First-principles data

## hydroxylated bixbyite In2O3(111) with 3.4 bridging OH/nm², reaction O-H* + AlCl3 → O-AlCl2* + HCl (first ligand exchange), 1.78 nm² cell
r²SCAN+rVV10 results
length of the newly formed Al-O bond in the product: 1.71 Å